Computed values

With rev-vdW-DF2, we obtain for SiH$_{2}$I$_{2}$* on Si-terminated C54-TiSi$_{2}$(111) precovered with 8.8 Si*/nm² (1.36 nm² surface supercell) a d_I–Si of the adsorbed species of 2.46 Å and a d_Si–H of the adsorbed species of 1.49 Å.